TaRuIrAl (Pmmm) / vdW-DF-cx (remark: without LO-TO splitting) / maximum zone-center phonon frequency (no LO-TO splitting) 327 cm⁻¹
Cu2GeS3 (copper germanium sulfide) (Imm2) / r2SCAN+rVV10 / DOS within ~0.2 eV of E_F 0.059 states/eV per atom
In7P4As2Sb (R3m) / DFT-HSE06 / calculated band gap 0.00 eV
Sr2GeSiN4 (I-4) / DFT-PBEsol / formation energy from the elements -0.96 eV atom⁻¹